r²SCAN molecular dynamics predicts that the recoil ejection of CuH from the surface of H/Cu(111) at a coverage of 4.6 atoms/nm² (CuH incl. shared ligands, outward surface-normal kick, 9 Cu-Cu, 1 Cu-H, 2 H-Cu surface bonds, Cu 0.91 Å below the top atom, 0.66 nm² cell, 0 K) (remark: not checked against measurements) has an estimated outward translational kinetic energy of emitted CuH far from the surface, given a recoil of 5.276 eV of 0.29 eV, an estimated outward translational kinetic energy of emitted CuH far from the surface, given a recoil of 6.09 eV of 1.17 eV, an estimated outward translational kinetic energy of emitted CuH far from the surface, given a recoil of 6.425 eV of 1.42 eV and an estimated outward translational kinetic energy of emitted CuH far from the surface, given a recoil of 7.317 eV of 1.34 eV.